Calculated properties

Within r²SCAN+rVV10, CaYCuBr6 [C2, monoclinic] is found to have a static dielectric constant of 6. Within r²SCAN+rVV10, TlPb2O2Cl3 [C2/m] is found to have a static dielectric constant of 28. Ba2SrTeO6 [C2/m, monoclinic] was studied in DFT-r2SCAN, where its static dielectric constant equals 16.